Simulation summary

clean W(110) surface, reaction [C5H14NSi]* + TaCl5 → Cl* + [C5H14NSi]TaCl4* at a full inhibitor layer of (dimethylamino)trimethylsilane (bound by SiMe3(NMe2) → SiC5H14N* + ½ H2; 2.0 per nm²), in-plane cell area 1.48 nm² | optB88-vdW//r2SCAN+rVV10 (remark: not checked against measurements; an unconfirmed saddle; its electronic state is in doubt) | ΔE$_{TS}$ (vs. separated reactants) -0.01 eV | activation energy E$_a$ referenced to the adsorbed state 0.82 eV
amorphous Al$_2$O$_3$ with 7.2 OH per 100 Å² of surface, reaction O-H* + MoOF4 → O-MoOF3* + HF at a full inhibitor layer of acetylacetone (enol) (bound by Hacac + OH* → C5H7O2* + H2O; 3.6 per nm²), less one molecule per cell,, in-plane cell area 1.11 nm² | r2SCAN+rVV10 (remark: not checked against measurements; one patch of a glass that a learned potential made; the slab has a lower form; the top may be a constrained point on the way into the layer) | ΔE$_{TS}$ (vs. separated reactants) -0.57 eV | change in transition-state energy on inhibition, inhibited minus uninhibited, most favourable site on each surface 0.75 eV